DFT results

At the DFT-HSE06 level, diamond cubic Si (space group Fd-3m) shows a Si–Si distance to the 4 nearest Si neighbors of 2.35 Å and a k_stretch(Si–Si) for the 4 closest Si atoms of 8.1 eV/Å².